SOGGA11-X predicts that V$_{2}$MgS$_{6}$ (space group No. 12) has a calculated lowest direct bandgap of 3.307 eV.